First-principles data

Within ωB97M-V//ωB97X-D3(BJ), anion dissociation (SnF4⁻ → SnF3⁻ + F, gas phase) (remark: not checked against measurements) is found to have a dissociation energy (T = 0 K) of 2.85 eV.
Within rev-vdW-DF2, CH2CNH(ads) → CH2CN(ads) + H(ads) on Si-terminated NiSi2(111) is found to have a N-H separation at the saddle point for the dissociating bond of 1.49 Å, a ν_imag of the transition state (magnitude, slab frozen) of 1285 1/cm, a Bader charge on the adsorbate in the transition state (net) of -1.70 e and a zero-point vibrational energy correction to the forward reaction barrier of -0.18 eV.
the gas-phase reaction Hf(CH3O)3Cp + SiH3OH → Hf(OSiH3)(CH3O)2Cp + CH3OH (second reactant: a molecular model of a lone silanol, in its smallest model; surface modeled: silica) was studied in ωB97X-D3(BJ), where its entropy of reaction at 298 K and 1 bar equals -7.8 J/(mol K) and its ZPE correction to ΔH_rxn equals 3.0 kJ mol⁻¹.
Within r2SCAN, a neutral Ni vacancy in Ni3Si (Pm-3m) (removed Ni referred to the pure element) (remark: not checked against measurements) is found to have a defect formation enthalpy ΔH_f of 1.58 eV.
Within r2SCAN, an O atom (bonded to 1 In, 1 Ga and 1 Zn; 3.09 Å from the defect) at an O vacancy (charge 0; the missing O was bonded to 1 In, 1 Ga and 2 Zn; nearest metals Ga at 1.7 Å, Zn at 1.7 Å, Zn at 1.9 Å, In at 2.8 Å and Ga at 3.5 Å) in amorphous In-Ga-Zn oxide (In:Ga:Zn = 1:3:6) (remark: such values missed their lab check; a learned potential made the glass; the sign means little, as η is near 1) is found to have an oxygen-17 quadrupolar coupling C_Q of 4.27 MHz and an asymmetry parameter η of the electric field gradient tensor of 0.93.
Within transition-state theory on RPBE with r2SCAN+rVV10's prefactor, an isolated Cu adatom at the A-type step (square microfacet) of Al(111) (remark: the same calculation in r2SCAN+rVV10 missed its lab check on barriers; only a scale, as the barrier is under 3 kT) is found to have a terrace diffusion hop rate per path at 25 °C of 3.3e+11 s⁻¹, a terrace diffusion hop rate per path at 100 °C of 5e+11 s⁻¹, a terrace diffusion hop rate per path at 250 °C of 7.9e+11 s⁻¹ and a terrace diffusion hop rate per path at 400 °C of 1e+12 s⁻¹.
Within r2SCAN+rVV10//rev-vdW-DF2, the reaction Ti(cyclo[CCHCHCHCHCH])(C6H6)* → Ti(C6H6)* + cyclo[CCHCHCHCHCH]* on Si-terminated C54-TiSi2(111) (remark: the same calculation in rev-vdW-DF2 missed its lab check; the saddle has no imaginary mode on a rigid slab) is found to have an activation energy from the adsorbed reactant of 0.39 eV.
A surface Ru atom (bonded to O and 9 Ru, and to Zn of the adsorbate; 1.1 Å below the adsorbate-free surface's top heavy atom; one of 3 alike) beside the adsorbed product of the step ZnEt2 → ZnEt* + Et* on Ru(0001), with a quarter layer of O in hcp hollows (2×2) (coverage 0.99 per nm²) was studied in r2SCAN on r2SCAN+rVV10 geometries (remark: the product may have lower forms), where its ground-state Bader charge of Ru equals 0.15 e and its final-state Bader charge of Ru, including the core-hole charge equals -0.15 e.
w-ZnO:Mg with Mg at 33.3% of cation sites ((0001) film, +1% biaxial strain, one Zn32Mg16O48 SQS) was studied in r2SCAN (remark: the same calculation in r2SCAN+rVV10 missed its lab check), where its ε∞ (E ⊥ c) equals 3.65 and its electronic dielectric constant along [0001] equals 3.70.
Within transition-state theory on optB88-vdW//r2SCAN+rVV10, the reaction RuCp2 → Ru(C5H5)* + C5H5* (RuCp2 = bis(cyclopentadienyl)ruthenium) on amorphous TiO2 surface with an OH density of 4.1 nm⁻² (in-plane cell area 1.46 nm², pressure of the gas 10 Pa) (remark: r2SCAN+rVV10 missed its lab check on sticking probabilities; a higher saddle may lie on the way; one patch of a glass that a learned potential made; the product can fall back, so it assumes a further step that takes 1 s; the product is barely a minimum; the saddle covers only part of the step; with estimated vibrations) is found to have a common logarithm of the net per-site reaction rate in s⁻¹ at 150 °C, competition from other reactions ignored of -28.2, a common logarithm of the net per-site reaction rate in s⁻¹ at 250 °C, competition from other reactions ignored of -24.9, a common logarithm of the net per-site reaction rate in s⁻¹ at 350 °C, competition from other reactions ignored of -23.1 and a common logarithm of the net per-site reaction rate in s⁻¹ at 450 °C, competition from other reactions ignored of -21.8.
Pb_i in amorphous Al2O3 (defect charge +2, ensemble average over cells) was studied in r2SCAN (remark: not checked against measurements; a learned potential made the glass; a lower path may be missing), where its barrier for 10 Å migration out of its deepest site equals 4.58 eV.
Within scalar-relativistic r2SCAN, an isolated neutral Mg–Ca atom pair (minimum-energy electronic state among those found) is found to have an energy of the highest occupied orbital at an internuclear distance of 1.5 Å of -3.10 eV, an energy of the highest occupied orbital at an internuclear distance of 1.6 Å of -3.14 eV, an energy of the highest occupied orbital at an internuclear distance of 1.8 Å of -3.08 eV, an energy of the highest occupied orbital at an internuclear distance of 2 Å of -2.89 eV, an energy of the highest occupied orbital at an internuclear distance of 2.2 Å of -3.29 eV and an energy of the highest occupied orbital at an internuclear distance of 2.4 Å of -3.17 eV.
Within r2SCAN, an In atom (bonded to 5 O; to 6 O without the defect; 2.45 Å from the defect) at an O vacancy (charge 0; the missing O was bonded to 1 In and 2 Ga; nearest metals Ga at 2.0 Å, In at 2.1 Å, Ga at 2.3 Å, In at 2.4 Å and In at 3.2 Å) in amorphous In-Ga-O with In:Ga = 2:1 (remark: such values missed their lab check, which had only other elements; a learned potential made the glass) is found to have a QCC C_Q for In-115 of -218 MHz and an asymmetry parameter η of the electric field gradient tensor of 0.68.
Within r2SCAN+rVV10, one ruthenium atom on an unsupported 1T-phase TiS2 monolayer with one sulfur vacancy on the upper side (relaxed adsorption geometry, approach from above) (remark: this method missed its lab check) is found to have a h above the central plane of the sheet of 1.63 Å.
Within r2SCAN+rVV10, freestanding 1T-HfSe2 monolayer with one Hf adatom (remark: depends on the cell's size; such values missed their lab check) is found to have a double acceptor level (-1/-2) above E_v of 1.23 eV, a double acceptor level (-1/-2) below E_c of -0.28 eV and a Fermi-level position of the -1/-2 charge-state transition, with the vacuum level as zero of -4.67 eV.
Within PBEsol, polar orthorhombic (Pca21) HfO2 with N on 3.12% of the anion sites and compensating vacancies on 1.56% of the O sites ((001) film at +2% biaxial strain, Hf32O61N2 cell) (remark: not checked against measurements) is found to have an a-axis length of 5.329 Å, a cell parameter b of 5.120 Å and a lattice constant c of 5.000 Å.
A Ta atom (in C8H24N4Ta; bonded to 4 N, and to 2 W of the surface) of reacted Ta(NMe2)5 (split into C8H24N4Ta (on W) and C2H6N (on W)) on bare W(110) slab (surface coverage 0.88 nm⁻²) was studied in PBEsol ΔSCF on r2SCAN+rVV10 geometries (remark: not checked against measurements; other products may be lower; less sure for a transition metal in a compound), where its core-level Ta 4f7/2 binding-energy shift (relative to Ta bonded to 5 N in gaseous Ta(NMe2)5, after adding the adsorbate-free surface's work function) equals -0.77 eV.
a single N-for-O substitution in an amorphous InGaZnO4 model obtained by cooling at 270 K ps⁻¹ (O position, pre-defect bond distances (Å): 1.90 (Ga), 1.98 (Zn), 2.05 (Zn), 2.19 (In)) was studied in HSE06 (remark: a learned potential made the glass; not checked against measurements, and a related check on crystals missed; one site in one model), where its transition level (+1/-1) above E_v equals 1.81 eV.
Within HSE06 + Boltzmann transport with a constant mean free path, monoclinic Bi7Cu4S12 (C2/m) (r²SCAN geometry, b < c < a setting) (remark: the same calculation in r2SCAN missed its lab check; so anisotropic that a polycrystal's value can lie far from the mean) is found to have an apparent Hall density at T = 295 K based on the magnitude of the average R_H of 0.0656 ×10²² cm⁻³ and a μ_Hall/ℓ (T = 295 K, MFP ℓ in nm) of 11.3 cm2/V·s.
Within PBEsol, the band of the symmetric Sn-H stretch of SnH3 bonded to Ge (one mode per cell) at the reacting site after the step SnH4(g) → SnH3* + H* (at the two atoms of one dimer (bare Ge and bare Ge)) on Si (001) (2×1 phase, H-capped elsewhere) (in-plane cell area of 2.4 nm²) (remark: not checked against measurements; the product may have lower forms; rough, from few k-points) is found to have a total in-plane IR intensity per cell (both components added) of 95 km/mol.
The reaction Zn-O + H2O → Zn-OH + H-O of one molecule with one Zn-O bond in Zn2SiO4 with an amorphous structure (attack at Zn in 5-fold O coordination, breaking a typical 2.07 Å bond to O, which has 1 Si and 3 Zn nearest neighbors and bond angles of 96°, 117° and 121° with that bond) was studied in transition-state theory on r2SCAN+rVV10 (remark: not checked against measurements; a learned potential made the glass; other bonds change too; the search is unsure in glasses with a metal; rough, as the saddle's unstable mode wasn't resolved; a higher saddle may lie on the way; no tunnelling or back reaction), where its log10 of the reaction rate constant k in s⁻¹ at 400 °C, starting from the molecular precursor state beside the bond equals 8.6, its log10(r/s⁻¹) for the per-bond rate r at 400 °C and an equilibrium gas pressure of 1 bar equals -4.6, its log10 of the reaction rate constant k in s⁻¹ at 900 °C, starting from the molecular precursor state beside the bond equals 10.5 and its log10(r/s⁻¹) for the per-bond rate r at 900 °C and an equilibrium gas pressure of 1 bar equals -0.8.
Within r2SCAN on r2SCAN+rVV10 geometries, a free-standing (100) slab of monoclinic (P21/c) ZrO2 with 6 cation layers (1 × (O → 2 F) per face per cell, cell area 28 Å²) (remark: not checked against measurements) is found to have a surface energy per unit area (mean of both faces, relative to the crystal and free HF and H2O at 0 K) of 0.31 J m-2, a ΔE vs. bulk m-phase (P21/c) and free HF and H2O at 0 K of 88.8 meV per cation, an E_sub per substitution of 2 F for one O on the pristine slab, using HF and producing H2O (negative when energetically favoured) of -2.459 eV and a vacuum-level difference ΔE_vac between the two sides (absolute value) of 0.01 eV.
an isolated neutral Ge–Y atom pair (lowest-energy state found, classical scattering from the repulsive branch, as a function of c.m. collision energy) was studied in scalar-relativistic ωB97M-V (remark: not checked against measurements), where its diffusion cross section at 100 eV equals 4.43 Å², its diffusion cross section at 300 eV equals 2.69 Å², its diffusion cross section at 1000 eV equals 1.44 Å² and its diffusion cross section at 3000 eV equals 0.766 Å².
the gas-phase dissociation Zr(NMe2)(OH)2 → Zr(NMe2)(OH) + OH was studied in PBE0-D3(BJ)//ωB97X-D3(BJ) (remark: not checked against measurements; a ground state's spin is unsure), where its BDE at 0 K equals 5.62 eV.
the gas-phase DEA reaction MoH5 + e⁻ → MoH4 + H⁻ was studied in r2SCAN-D4//ωB97X-D3(BJ) (remark: not checked against measurements), where its thermochemical threshold at 0 K equals 1.42 eV.
a rearranged form of amorphous Al2O3 with F, after replacing 2.7 O per nm² by 2 F each (1.11 nm² cell) was studied in r2SCAN+rVV10 (remark: one patch of a glass that a learned potential made), where its mean net atomic charge (Bader) of added F with 2 Al neighbors equals -0.90 e and its d(F-Al), mean for added F bonded to 2 Al equals 1.827 Å.
A surface Al atom (bonded to 6 Ru and 4 Al, and to W of the adsorbate; 0.1 Å below the adsorbate-free surface's top heavy atom) beside reacted W(CO)6 (split into C4O4W (on Al and Ru) and 2 × CO (on Ru)) on clean (110)-oriented RuAl surface (surface coverage 1.00 nm⁻²) was studied in RPBE ΔSCF on r2SCAN+rVV10 geometries (remark: its lab check passed, but had no case like this; its calibration, in a metal, may not carry over; other products may be lower), where its Al 2p3/2 BE (vs. E_F, one-point calibration to experiment) equals 71.90 eV.
the surface reaction BO_ad → B_ad + O_ad on the Ni termination of δ-Ni2Si(100) (unit cell with b < a < c) was studied in harmonic transition-state theory on RPBE//rev-vdW-DF2, where its log10(k_f/s⁻¹) at 200 °C equals -10.4, its log10(k_f/s⁻¹) at 300 °C equals -6.4, its log10(k_f/s⁻¹) at 400 °C equals -3.6 and its log10(k_rev/s⁻¹) at 300 °C, per site at unit coverages equals 6.5.
Within r2SCAN+rVV10, a loss peak (mostly the O-H stretch of hydrogen-bonded OH bonded to Si) in the infrared difference spectrum (after less before, reacting groups only, field normal to the surface, 20 cm-1 line width) of the step O-H* + SiH3(NiPr2) → O-SiH3* + HNiPr2 on a-SiO2 (4.1 OH/nm²) (in-plane cell area of 1.5 nm²) (remark: not checked against measurements; one small patch, and a learned potential made the glass; the product may have lower forms) is found to have a decrease in IR intensity per cell (single-line equivalent, matched by peak height) of 30 km/mol.
Within PBE0-D3(BJ), the gas-phase reaction Si2Cl6 → SiCl4 + SiCl2 is found to have a ν_imag of the transition state (magnitude) of 131 1/cm, a Si-Cl separation at the saddle point for the dissociating bond of 2.467 Å, a Si–Si separation in the transition state of the bond undergoing scission of 2.539 Å and a Si-Cl bond length in the transition state (forming bond) of 2.18 Å.
Within ωB97M-V//ωB97X-D3(BJ), the gas-phase dissociative ionization e⁻ + WOBr → WO⁺ + Br + 2 e⁻ (remark: not checked against measurements) is found to have a thermochemical threshold at 0 K of 11.78 eV.
HCO on the (111) surface of rhodium precovered with 4.0 CHC species per nm² (in-plane cell area 1.01 nm²) was studied in r2SCAN+rVV10//rev-vdW-DF2 (remark: the same calculation in rev-vdW-DF2 missed its lab check on clean surfaces; the surface itself rearranges; the layer rearranges into a lower form than its reference; the slab's lower magnetic state isn't used), where its formation energy taking CH4(g), H2O(g) and H2(g) as reference states equals 1.42 eV.